CaMnTeSO8 (space group P3m1) by r2SCAN meta-GGA → mass per unit volume 3.659 g/cm³, ⟨dNN⟩ 1.746 angstrom, lattice constant a 5.498 angstrom, lattice constant c 6.634 angstrom, average Mn-site bond length (6 nearest neighbors) 2.146 angstrom
Pb2CdSnTe4 (space group Cmmm) by GGA-PBEsol → V/N 31.3 A^3/atom